With B2GP-PLYP-D3(BJ)//ωB97X-D3(BJ), we obtain for the gas-phase dissociative ionization e⁻ + AlMe2(SMe) → AlMe2 + SMe⁺ + 2 e⁻ (remark: not checked against measurements) a thermochemical threshold energy at 0 K of 13.03 eV.
With r2SCAN-D4//ωB97X-D3(BJ), we obtain for the gas-phase dissociative ionization e⁻ + Et2O → CH3CH2OCH2⁺ + CH3 + 2 e⁻ (parent molecule: diethyl ether) a thermochemical threshold energy at 0 K of 10.28 eV.